Computed values

r2SCAN gives a Ga atom (bonded to 4 O; 3.58 Å from the defect) at interstitial H (charge -1; as a hydroxyl; nearest metals Zn at 2.7 Å, In at 2.7 Å, Ga at 3.0 Å, Ga at 3.1 Å and In at 3.2 Å) in low-density a-InGaZnO4 model with ρ = 5.24 g·cm⁻³ (remark: not checked against measurements; a learned potential made the glass; metals trap two of the electrons, and in HSE06 such forms are almost never as stable as charge +1; includes a lasting rearrangement of the glass; without the cell's charged background, about 0.2 eV higher per unit of positive charge; with the core hole its sign may differ) an initial-state ΔBE(Ga 1s) vs. the Ga mean in the defect-free film of -0.11 eV and a defect-induced initial-state shift in the Ga 1s binding energy of the same atom of -0.03 eV.